formula	symmetry	case	method	remark	result
InGaAlSb₃	P2	Ge substitutional on Ga, 1 in 4	DFT-PBEsol	-	calculated energy separation between the highest filled and lowest empty states 0.000 eV
In₄GaAs₃Sb₂	Cm	-	DFT-PBEsol	-	calculated energy separation between the highest filled and lowest empty states 0.000 eV
MgAl₂Se₄	-	Ge substitutional on Al in a sheet, 1 in 8	DFT-PBEsol	doubtful: the moment doesn't fit the electron count, so bands are partly filled on this k-mesh	calculated energy separation between the highest filled and lowest empty states 0.000 eV
Cd₂SSe	R3m	neutral Cd vacancy (site 2 of 8), 48-atom cell	r²SCAN+D3(BJ)-ATM	-	calculated energy separation between the highest filled and lowest empty states 0.000 eV
Pt4S4SeTe3	Cm	-	DFT-PBEsol	-	calculated energy separation between the highest filled and lowest empty states 0.000 eV
IrIn₂BiO₈	Cmmm	-	DFT-r2SCAN	not the ground state; doubtful: the k-points may have missed a band edge, or a crossing of bands	calculated energy separation between the highest filled and lowest empty states 0.269 eV
Zn₂SnSe₄	I4̄2m	In substitutional on Sn, 1 in 5	DFT-HSE06	doubtful: the run may have ended in a false, metastable or unconverged electronic or spin state	calculated energy separation between the highest filled and lowest empty states 0.000 eV
RbKCd₂As₂	P3̄m1	neutral K-on-Rb antisite, 24-atom cell	DFT-r2SCAN	-	calculated energy separation between the highest filled and lowest empty states 0.172 eV
rubidium difluoroiodate	Pca2₁	neutral F vacancy (3-fold site), 24-atom cell	r²SCAN+D3(BJ)-ATM	-	calculated energy separation between the highest filled and lowest empty states 0.766 eV
aluminum antimonide	-	Ta substitutional on Al, 1 in 27	AM05	-	calculated energy separation between the highest filled and lowest empty states 0.225 eV
W3MoS4Se2Te2	P3m1	P substituting for S (site 4 of 4), 1 in 16	HSE06+D3(BJ)	-	calculated energy separation between the highest filled and lowest empty states 0.000 eV
trititanium aluminide	P6₃/mmc	Ca substitutional on Ti, 1 in 18	DFT-HSE06	-	calculated energy separation between the highest filled and lowest empty states 0.000 eV
strontium zirconium oxide	C2/m	neutral Sr vacancy, 40-atom cell	DFT-PBEsol	-	calculated energy separation between the highest filled and lowest empty states 0.026 eV
Sb₂Se₂Te	R3m	Re substitutional on Sb (next to 6 Se), 25% Re	BEEF-vdW	-	calculated energy separation between the highest filled and lowest empty states 0.000 eV
In₄Ga₃P₂As₅	R3m	neutral In vacancy (site 2 of 4), 42-atom cell	DFT (LDA)	-	calculated energy separation between the highest filled and lowest empty states 0.000 eV
stannite Cu2ZnGeS4	I-42m	Sn substituting for S, 6.25% Sn	DFT (LDA)	-	calculated energy separation between the highest filled and lowest empty states 0.000 eV
MgHgSn2As4	I-4	In substituting for Sn (site 1 of 2), 1 in 8	rMS-RPBEl	-	calculated energy separation between the highest filled and lowest empty states 0.000 eV
SnGe5SSe5	Pm	neutral Se vacancy (site 5 of 5), 24-atom cell	DFT-PBEsol	-	calculated energy separation between the highest filled and lowest empty states 0.000 eV
Ba₂CaCr₂O₆	I4/mmm	neutral Ba vacancy, 44-atom cell	HISS	-	calculated energy separation between the highest filled and lowest empty states 0.841 eV; total magnetic moment per cell 22 μ_B; maximum atom-resolved spin moment 2.519 μ_B
ScRhZn₄	F4̄3m	Nb substitutional on Sc, 1 in 4	DFT-HSE06	-	calculated energy separation between the highest filled and lowest empty states 0.000 eV; total magnetic moment per cell 2 μ_B; maximum atom-resolved spin moment 1.303 μ_B
GaAlPSb	P3m1	neutral Ga-on-P antisite (site 1 of 3), 48-atom cell	DFT-HSE06	doubtful: the moment doesn't fit the electron count, so bands are partly filled on this k-mesh	calculated energy separation between the highest filled and lowest empty states 0.000 eV; total magnetic moment per cell 1 μ_B; maximum atom-resolved spin moment 0.167 μ_B
SnGe₅Si₂	Pm	neutral Ge-on-Sn antisite, 32-atom cell	GFN1-xTB (tight binding)	-	calculated energy separation between the highest filled and lowest empty states 0.066 eV
bismuth tantalate	P1̄	Gd substitutional on Ta (site 1 of 2), 1 in 4	HISS	-	calculated energy separation between the highest filled and lowest empty states 2.616 eV; total magnetic moment per cell 7 μ_B; maximum atom-resolved spin moment 6.901 μ_B
B₅N₃P₂	Imm2	Zn substitutional on B (next to 4 N), 1 in 35	DFT-PBEsol	-	calculated energy separation between the highest filled and lowest empty states 0.000 eV